DFT-r2SCAN run on InGaZnO₄ with an amorphous structure, In atom (bonded to 5 O; 3.58 Å from the defect) at interstitial H (charge +1; as a hydroxyl; nearest metals Ga at 2.4 Å, Ga at 2.7 Å, Zn at 2.7 Å, Ga at 2.8 Å and Ga at 3.2 Å) (remark: such values missed their lab check, which had only other elements; a learned potential made the glass; includes a lasting rearrangement of the glass) finished: indium-115 quadrupolar coupling C_Q = -212 MHz, quadrupole asymmetry parameter η = 0.56
LAK on r2SCAN geometries run on amorphous multicomponent oxide with In, Ga and Zn cations in a mole ratio of 1:4:1, In atom (with a share of the trapped electrons; neighbours O at 2.13, 2.24 and 2.24 Å; nearest metal In at 2.82 Å; 2.6 Å from the defect) at interstitial H (charge -1; as a hydroxyl; nearest metals Ga at 2.4 Å, Ga at 2.5 Å, In at 2.6 Å, Ga at 2.7 Å and In at 2.9 Å) (remark: such values missed their lab check, which had only other elements; a learned potential made the glass; metals trap two of the electrons, and in HSE06 such forms are almost never as stable as charge +1; includes a lasting rearrangement of the glass) finished: indium-115 quadrupolar coupling C_Q = -363 MHz, quadrupole asymmetry parameter η = 0.35
LAK on r2SCAN geometries run on In₂O₃ with an amorphous structure, In atom (bonded to 6 O; 3.39 Å from the defect) at interstitial H (charge -1; as H on metal; nearest metals In at 1.8 Å, In at 2.3 Å, In at 2.5 Å, In at 2.5 Å and In at 3.2 Å) (remark: such values missed their lab check, which had only other elements; a learned potential made the glass; usually not the lowest form at this charge) finished: indium-115 quadrupolar coupling C_Q = -301 MHz
DFT-r2SCAN run on amorphous multicomponent oxide with In, Ga and Zn cations in a mole ratio of 5:1:3, In atom (bonded to 6 O; 3.31 Å from the defect) at an O vacancy (charge +2; the missing O was bonded to 2 In, 1 Ga and 1 Zn; nearest metals In at 2.3 Å, In at 2.3 Å, Zn at 2.5 Å, Ga at 2.9 Å and In at 3.3 Å) (remark: such values missed their lab check, which had only other elements; a learned potential made the glass; the structure isn't a minimum in HSE06; includes a lasting rearrangement of the glass) finished: indium-115 quadrupolar coupling C_Q = -156 MHz, quadrupole asymmetry parameter η = 0.68
LAK on r2SCAN geometries run on amorphous In-Ga-Zn oxide (In:Ga:Zn = 2:1:1), In atom (bonded to 6 O; 3.03 Å from the defect) at interstitial H (charge -1; as a hydroxyl; nearest metals Zn at 2.4 Å, Ga at 2.9 Å, In at 2.9 Å, In at 2.9 Å and In at 3.0 Å) (remark: such values missed their lab check, which had only other elements; a learned potential made the glass; it may ionize in a larger cell; metals trap two of the electrons, and in HSE06 such forms are almost never as stable as charge +1) finished: indium-115 quadrupolar coupling C_Q = 197 MHz
HSE06 on r2SCAN geometries run on amorphous InGaO_x (In/Ga = 3/1), In atom (bonded to 5 O; to 6 O without the defect; 3.58 Å from the defect) at an O vacancy (charge +2; the missing O was bonded to 2 In and 1 Ga; nearest metals In at 2.4 Å, In at 2.5 Å, Ga at 3.0 Å, In at 3.2 Å and Ga at 3.4 Å) (remark: such values missed their lab check, which had only other elements; a learned potential made the glass) finished: indium-115 quadrupolar coupling C_Q = 231 MHz